At the r2SCAN+D3(BJ) level, Cs2KAl3Bi3H3 in R3 shows a conduction-band effective mass of 0.08 m0.
At the HISS+SOC level, Rb2TlInBr4 in P2/m (on the lattice of K2TlInBr4) shows a calculated direct band gap of 3.545 eV.
At the SevenNet-l3i5 (machine-learned potential) level, Li4AgAu3S4 in C2/m shows an atomic volume of 20 Å3/atom.
At the HISS level, Hg4AsP7 in P1 shows an atomic volume of 23 Å3/atom.